Computed values

[r²SCAN] BaAgIn₂Sn(101) slab in I4mm: E_surf = 0.65 J m⁻²